Calculated properties

amorphous In-Ga oxide (In:Ga = 1:1), nearest metal to an H on metal at an O vacancy holding one H (charge +1) by LAK ΔSCF on r2SCAN geometries (remark: not checked against measurements; a learned potential made the glass; without the cell's charged background, about 0.2 eV higher per unit of positive charge; some sites aren't minima in HSE06; some sites include a lasting rearrangement of the glass) -> core-level In 3d binding-energy shift (relative to its element's mean in the defect-free film, mean over 7 sites where that is In) 0.22 eV, core-level In 3d binding-energy shift (relative to its element's mean in the defect-free film, lowest of 7 sites where that is In) -0.15 eV, core-level In 3d binding-energy shift (relative to its element's mean in the defect-free film, highest of 7 sites where that is In) 0.54 eV, core-level In 3d binding-energy shift (relative to its element's mean in the defect-free film, mean over the 3 sites where it's bonded to 4 O and 1 H) 0.32 eV, core-level In 3d binding-energy shift (relative to its element's mean in the defect-free film, mean over the 3 sites where it's bonded to 5 O and 1 H) 0.08 eV